First-principles data

GGA-PBEsol run on CoAl (Pm-3m), under a constant hydrostatic pressure of 8 GPa, in shear on (110) along [001], other stresses relaxed, stress and strain counted from the hydrostatic state finished: true shear stress (at 21% shear strain) = 24.9 GPa, true shear stress (at 24.5% shear strain) = 25.9 GPa, true shear stress (at 28% shear strain) = 26.2 GPa, true shear stress (at 31.5% shear strain) = 25.7 GPa, true shear stress (at 35% shear strain) = 24.6 GPa
optB86b-vdW on r²SCAN geometries run on TiRu (#221), Os diffusion by exchange with a vacancy, on Ti's site, paired with a vacancy of Ti, rich limits set by the pure elements or spontaneous vacancies, ignoring other compounds (remark: the same calculation in r2SCAN missed its lab check; may not be converged with the cell's size; an upper bound; diffusion in real samples may be far faster) finished: activation energy of diffusion with equilibrium vacancies (Ru-rich) = 4.62 eV, activation energy of diffusion with equilibrium vacancies (Ti-rich) = 6.15 eV
DFT-LDA run on Ga,P co-doped antipolar orthorhombic Pbca Hf₀.₅Zr₀.₅O₂ with 6.25% Ga and 6.25% P on the cation sites, stress-free, one quasi-random Hf14Zr14Ga2P2O64 cell (remark: not checked against measurements) finished: shortest edge of the pseudocubic cell = 4.977 Å, middle edge of the pseudocubic cell = 5.031 Å, longest edge of the pseudocubic cell = 5.132 Å
detailed balance with unit sticking on rev-vdW-DF2 run on AlF2I adsorbed on Al-terminated D023-ZrAl3(110) (remark: this method missed its lab check on binding energies) finished: log10 of the desorption rate constant in s⁻¹ (200 °C) = -7.5, log10 of the desorption rate constant in s⁻¹ (300 °C) = -3.2, log10 of the desorption rate constant in s⁻¹ (400 °C) = -0.2
HSE run on wurtzite AlN, Cr-for-Al substitution (Cr_{Al}), charge +1, spin 1, about C3v symmetry finished: net spin on all the Al atoms = 0.06 electrons, net spin on all the Cr atoms = 2.00 electrons, net spin on all the N atoms = -0.06 electrons
rev-vdW-DF2 on r²SCAN+rVV10 geometries run on amorphous Al3O3N, one Kr atom (remark: not checked against measurements; a learned potential made the glass; in some cells a lower path may be missing, or what the saddle joins is unconfirmed, or the top is approximate, as no saddle converged, or the gas only turns or shifts at the saddle, or one of the path's saddles is unconfirmed, so the barrier may be too low) finished: barrier to permeation (highest point of the easiest path through the glass, relative to the free gas, median over 5 cells) = 6.82 eV, barrier to diffusion (highest point of the easiest path through the glass, relative to the lowest site, median over 5 cells) = 4.35 eV
DD-PBE0 on HSE06 geometries run on beta-Ga₂O₃, substitutional Tc on the Ga site, charge +3, spin 1/2, on the Ga site with 4 O at a mean 1.84 Å, about Cs symmetry, nucleus: Ga with 6 O at 1.90 to 2.23 Å, 3.55 Å from the atom with the most spin, mean of 2 alike (remark: the isotropic part lacks core polarization) finished: isotropic ⁶⁹Ga hyperfine coupling a = 20.1 MHz, axial ⁶⁹Ga hyperfine coupling b (A∥ = a + 2b) = 2.13 MHz
LAK on r²SCAN geometries run on amorphous In-Ga-Zn-O (In:Ga:Zn = 1:2:1), O atom (bonded to 3 Ga; 3.27 Å from the defect) at an O vacancy (charge +2; the missing O was bonded to 2 In, 1 Ga and 1 Zn; nearest metals Ga at 2.1 Å, In at 2.3 Å, Zn at 2.6 Å, In at 3.1 Å and Zn at 3.3 Å) (remark: such values missed their lab check; a learned potential made the glass) finished: quadrupole coupling C_Q of ¹⁷O = 4.35 MHz
HSE run on β-Si3N4 (P63/m), Ge on Si's site next to P on Si's site, net spin 1 μB at charge 0 and 0 μB at charge -1, in a metastable form at charge 0 (remark: one charge is never the lowest (negative U); it has rearranged away from the named sites) finished: transition level above valence band (0/-1) = 2.91 eV, transition level below conduction band (0/-1) = 2.86 eV
DD-RSH-CAM run on MgZn3Se4 (P-43m), Fe on Zn's site, an ordered alloy finished: distance from the Fe atom to its nearest neighbour, Se (charge +1) = 2.44 Å, displacement of the Fe atom from the lattice site (charge +1) = 0.00 Å, distance from the Fe atom to its nearest neighbour, Se (charge 0) = 2.52 Å, displacement of the Fe atom from the lattice site (charge 0) = 0.00 Å
RPBE//rev-vdW-DF2 run on reaction NiO(tmeda)* → Ni(tmeda)* + O* on Ni(111), tmeda: tetramethylethylenediamine (remark: this method puts whole depositions too far uphill) finished: reaction energy (each species adsorbed separately) = -0.07 eV
rev-vdW-DF2 run on bare Ir(111), band of the antisymmetric Si-C stretch of CH3 bonded to Si (mixed with the rock of CH3 bonded to Si; 2 modes per cell) at the reacting site before the step SiMe3* → SiMe2* + Me* (earlier: SiMe3(NMe2) dissociates at its bond to NMe2), 1.0 nm² cell (remark: such values missed their lab check in r2SCAN+rVV10) finished: harmonic wavenumber (intensity-weighted mean) = 647 cm-1
PBEsol on r²SCAN geometries run on Ta₄N₅ (#87), interstitial Ni (Niᵢ) (remark: not checked against measurements) finished: solution energy (against bulk Ni) = 1.86 eV
r²SCAN+rVV10 run on amorphous GeSe2, one He atom, at one cell's bottleneck, centred 2.31 Å from the nearest atom of the undisturbed glass, closest contact He to Se 2.67 Å (remark: not checked against measurements; a learned potential made the glass) finished: barrier to permeation (highest point of the easiest path through the glass, relative to the free gas) = 0.40 eV, barrier to diffusion (highest point of the easiest path through the glass, relative to the lowest site) = 0.42 eV, zero-point correction to the barrier to permeation = 0.04 eV
PBEsol (partly with r²SCAN force constants) + T-matrix and Boltzmann transport run on AlSb (#216), Mn-for-Al substitution (Mn_{Al}), charge -1, 5 unpaired electrons, no free-carrier scattering, 1e20 defects/cm³ (remark: the same calculation in r2SCAN missed its lab check on dopants that give free carriers; the defect's scattering is probably a little low; leaves out scattering by the defect's spin or reorientation) finished: reduction of the lattice thermal conductivity at 300 K = 41 %, added thermal resistivity at 300 K = 17 m K/kW
transition-state theory on rev-vdW-DF2//r²SCAN+rVV10 run on Si₀.₅Ge₀.₅(100)-2×1 capped with one F per dimer atom, etch step F2(g) → F (on a further Ge) + F (on a further Si), with the surface's Ge-Si parted (the first reaction of F2 near the Si-Ge back bond of (*Ge)SiF3; once the site has reacted with 2 F2), near the site: one Ge atom starts bonded to Si at 2.36, Ge at 2.43, Ge at 2.44, Ge at 2.45 Å, 1.22 nm² cell (remark: r2SCAN+rVV10 missed its lab check on barriers; another bond may react more easily; one random arrangement of the alloy; the saddle may be that of another motion) finished: log10 of the rate of crossing the barrier in s⁻¹ (from the gas at 1 Torr, per free site, 25 °C) = 2.9, log10 of the rate of crossing the barrier in s⁻¹ (from the gas at 1 Torr, per free site, 250 °C) = 3.1, log10 of the rate of crossing the barrier in s⁻¹ (from the gas at 1 Torr, per free site, 600 °C) = 3.3